DFT results

Q: What does DFT-r2SCAN give for BaPu(AsO4)2 in C2/m?
A: The minimum arsenic–oxygen bond distance d_min is 1.66 angstrom, the minimum plutonium–oxygen bond distance d_min is 2.18 angstrom and the minimum barium–oxygen bond distance d_min is 2.74 angstrom.

Task: estimate the DFT-r2SCAN result for La3Co3Cu in Cmcm.
Answer: Co–Co nearest-neighbor distance 2.34 angstrom, minimum cobalt–copper bond distance d_min 2.54 angstrom and minimum lanthanum–cobalt bond distance d_min 2.95 angstrom

Q: What does DFT-r2SCAN give for NiRuAs in P2_1/m?
A: The minimum nickel–arsenic bond distance d_min is 2.26 angstrom and the minimum ruthenium–arsenic bond distance d_min is 2.39 angstrom.

Q: What does DFT-r2SCAN give for SrAg5F8 in I-4m2?
A: The minimum silver–fluorine bond distance d_min is 2.19 angstrom and the minimum strontium–fluorine bond distance d_min is 2.37 angstrom.

Task: estimate the DFT-r2SCAN result for K2Pt(NO2)4Br2 in P21/c.
Answer: minimum nitrogen–oxygen bond distance d_min 1.22 angstrom, minimum platinum–nitrogen bond distance d_min 2.10 angstrom, minimum platinum–bromine bond distance d_min 2.48 angstrom and minimum potassium–oxygen bond distance d_min 2.78 angstrom

Q: What does DFT-r2SCAN give for Ca3MgSi2O8 in P21/c?
A: The minimum silicon–oxygen bond distance d_min is 1.61 angstrom, the minimum magnesium–oxygen bond distance d_min is 2.00 angstrom and the minimum calcium–oxygen bond distance d_min is 2.22 angstrom.

Task: estimate the DFT-r2SCAN result for K3InC12O12F18 in P-3.
Answer: minimum carbon–oxygen bond distance d_min 1.22 angstrom, minimum carbon–fluorine bond distance d_min 1.34 angstrom, minimum indium–oxygen bond distance d_min 2.17 angstrom and minimum potassium–oxygen bond distance d_min 2.66 angstrom

Task: estimate the DFT-r2SCAN result for Sr2Mg2GeSi in P-6m2.
Answer: minimum magnesium–germanium bond distance d_min 2.67 angstrom, minimum magnesium–silicon bond distance d_min 2.67 angstrom and minimum strontium–magnesium bond distance d_min 3.45 angstrom

Q: What does DFT-r2SCAN give for HfTiPd4Al2 in P-6m2?
A: The minimum palladium–aluminum bond distance d_min is 2.53 angstrom, the minimum titanium–palladium bond distance d_min is 2.79 angstrom and the minimum hafnium–palladium bond distance d_min is 2.82 angstrom.

Q: What does r2SCAN+U+rVV10 give for CsYCuBr6 in P1?
A: The minimum copper–bromine bond distance d_min is 2.45 angstrom, the minimum yttrium–bromine bond distance d_min is 2.68 angstrom and the minimum cesium–bromine bond distance d_min is 3.64 angstrom.

Q: What does DFT-r2SCAN give for FeCo3 in Pm-3m?
A: The minimum iron–cobalt bond distance d_min is 2.50 angstrom.

Q: What does DFT-r2SCAN give for Sr2Ag3InSn4 in P-4m2?
A: The minimum silver–tin bond distance d_min is 2.70 angstrom, the minimum indium–tin bond distance d_min is 2.90 angstrom and the minimum strontium–silver bond distance d_min is 3.51 angstrom.

Q: What does DFT-r2SCAN give for Ca5LaPd6 in Cmmm?
A: The minimum calcium–palladium bond distance d_min is 3.02 angstrom and the minimum lanthanum–palladium bond distance d_min is 3.03 angstrom.

Q: What does r2SCAN+rVV10 give for C7H4BrF2NO in P2_12_12_1?
A: The minimum hydrogen–nitrogen bond distance d_min is 1.03 angstrom, the minimum carbon–hydrogen bond distance d_min is 1.08 angstrom, the minimum carbon–oxygen bond distance d_min is 1.23 angstrom, the minimum carbon–fluorine bond distance d_min is 1.34 angstrom, the C–C nearest-neighbor distance is 1.38 angstrom and the minimum carbon–bromine bond distance d_min is 1.89 angstrom.

Q: What does r2SCAN+rVV10 give for r-BN in R3m?
A: The minimum boron–nitrogen bond distance d_min is 1.44 angstrom.

Task: estimate the DFT-r2SCAN result for ZrPd8Cu2 in C2/m.
Answer: minimum palladium–copper bond distance d_min 2.64 angstrom and minimum zirconium–palladium bond distance d_min 2.72 angstrom

Task: estimate the DFT-r2SCAN result for Mg8Co in I4/mmm.
Answer: minimum magnesium–cobalt bond distance d_min 2.78 angstrom and Mg–Mg nearest-neighbor distance 2.99 angstrom

Task: estimate the r2SCAN+rVV10 result for MnVS4 in P2/m.
Answer: minimum manganese–sulfur bond distance d_min 2.33 angstrom and minimum vanadium–sulfur bond distance d_min 2.36 angstrom

Task: estimate the DFT-r2SCAN result for SrSn4(PO4)6 in R-3.
Answer: minimum phosphorus–oxygen bond distance d_min 1.52 angstrom, minimum tin–oxygen bond distance d_min 2.00 angstrom and minimum strontium–oxygen bond distance d_min 2.58 angstrom

Task: estimate the r2SCAN+rVV10 result for RbCeHgTe3 in Cmcm.
Answer: minimum mercury–tellurium bond distance d_min 2.80 angstrom, minimum cerium–tellurium bond distance d_min 3.21 angstrom and minimum rubidium–tellurium bond distance d_min 3.66 angstrom

Task: estimate the r2SCAN+rVV10 result for Ba6Te3Se2S in C2/m.
Answer: minimum barium–sulfur bond distance d_min 3.27 angstrom, minimum barium–selenium bond distance d_min 3.32 angstrom and minimum barium–tellurium bond distance d_min 3.45 angstrom

Task: estimate the DFT-r2SCAN result for NaVOF4 in P2_1/c.
Answer: minimum vanadium–oxygen bond distance d_min 1.57 angstrom, minimum vanadium–fluorine bond distance d_min 1.79 angstrom and minimum sodium–fluorine bond distance d_min 2.26 angstrom

Task: estimate the r2SCAN+rVV10 result for LaInS2 in P6_3/mmc.
Answer: minimum lanthanum–sulfur bond distance d_min 2.89 angstrom and minimum indium–sulfur bond distance d_min 3.25 angstrom

Task: estimate the DFT-r2SCAN result for Sr6AgGa in I4/mmm.
Answer: minimum strontium–silver bond distance d_min 3.37 angstrom, minimum strontium–gallium bond distance d_min 3.37 angstrom and Sr–Sr nearest-neighbor distance 3.71 angstrom